Simulation summary

- (112) SrFe2P4O14 surface (P-1, #2), top layer O, then half a plane of O and O: r2SCAN+U filled surface states above valence top 1.08 eV, empty surface states below conduction bottom 0.39 eV, tensile surface stress averaged over directions 1.8 N/m
- (100) ordered AlSb0.25As0.75 surface (P-43m, #215), top layer half a plane of SbAs, then 2 Al: r2SCAN+rVV10 filled surface states above valence top 0.21 eV, tensile surface stress averaged over directions 1.5 N/m